Simulation summary

Q: What does BEEF-vdW give for Ag1 Al1 Ba1 Ga1 Sn1 (C2, monoclinic) (remark: doubtful: it includes the strain energy of another functional's geometry)?
A: The mixing enthalpy with respect to Imm2 BaAgAlGa₂ and Imm2 BaAgAlSn₂ is -12.98 meV per atom.

Q: What does BEEF-vdW give for Ba2Ag2Al2GaSn3 (C2) (remark: doubtful: it includes the strain energy of another functional's geometry)?
A: The mixing enthalpy with respect to Imm2 BaAgAlGa₂ and Imm2 BaAgAlSn₂ is -8.085 meV per atom.